Simulation summary

Compound  System  Theory  Remark  Result
α-cristobalite SiO2(101) with 4.9 single silanols per nm²  reaction O-Ni(C5H5)* + H2O + H2O → O-Ni(OH)* + CpH + H2O (co-reactant's ligand exchange; following O-H* + NiCp2 → O-Ni(C5H5)* + CpH; the grafted Ni is bonded to one O of the surface), 1.63 nm² cell  transition-state theory on ωB97M-V//r2SCAN+rVV10  r2SCAN+rVV10 missed its lab check on barriers; a higher saddle may lie on the way; a spin crossing wasn't calculated; the path was followed in a higher electronic state  log10 of the rate constant of crossing the barrier in s⁻¹ (from the adsorbed state, 100 °C) -18.7; log10 of the rate constant of crossing the barrier in s⁻¹ (from the adsorbed state, 200 °C) -12.2; log10 of the rate constant of crossing the barrier in s⁻¹ (from the adsorbed state, 300 °C) -8.1; log10 of the rate constant of crossing the barrier in s⁻¹ (from the adsorbed state, 400 °C) -5.1
GaAs (F-43m) with Tl on 3.12% of the Ga sites (6.9×10²⁰ cm⁻³)  periodic array of neutral dopants, at the undoped r2SCAN lattice, no spin-orbit coupling  HSE06 on r2SCAN geometries  this method missed its lab check  calculated change in the band gap on doping (between the host-like band edges) -0.042 eV
surface reaction Al(CH<sub>3</sub>)<sub>3</sub>(ads) + NiCl<sub>2</sub>(ads) → Al(CH<sub>3</sub>)<sub>3</sub>Cl(ads) + NiCl(ads) on Al-terminated Ni<sub>2</sub>Al<sub>3</sub>(10-11)  -  optB88-vdW//rev-vdW-DF2  the same calculation in rev-vdW-DF2 missed its lab check; further bonds break past the saddle  activation barrier from the separately adsorbed reactants 0.63 eV
clean β-Si<sub>3</sub>N<sub>4</sub>(0001) surface  F atom (in F3Si; bonded to Si, and to Si of the surface) of reacted SiF4 (split into F3Si (on N and Si) and F (on Si)), surface concentration Γ = 0.67 nm⁻²  r2SCAN ΔSCF on r2SCAN+rVV10 geometries  not checked against measurements; the surface is metastable, as it has a lower form; other products may be lower  core-level F 1s binding-energy shift (relative to F bonded to Si in gaseous SiF4) 0.21 eV; initial-state part of the F 1s shift (relative to F bonded to Si in gaseous SiF4) 2.45 eV; final-state (screening) part of the F 1s shift (relative to F bonded to Si in gaseous SiF4) -2.24 eV